We ran transition-state theory with Eckart tunneling on ωB97M-V//ωB97X-D3(BJ) on the gas-phase oxidative-addition pathway from PtCl₂(CO) + CH₃OH to PtH(CH₃O)Cl₂(CO) (remark: this method missed its lab check on rates; may be far slower at low pressure; the pair may be trapped as a complex) and found that its log10 of the reaction probability per collision (100 °C, high-pressure limit) is -16.3, its log10 of the reaction probability per collision (200 °C, high-pressure limit) is -13.9, its log10 of the reaction probability per collision (300 °C, high-pressure limit) is -12.4 and its log10 of the reaction probability per collision (400 °C, high-pressure limit) is -11.3.